compound  system  theory  remark  C_Q (e²qQ/h) of ¹⁷O [MHz]
amorphous InGaZnO4 generated with a cooling rate of 270 K/ps  O atom (bonded to 1 In and 2 Ga at 1.85 to 2.15 Å), defect-free, quenched sample 1  HSE06 on r²SCAN geometries  such values missed their lab check; a learned potential made the glass  6.64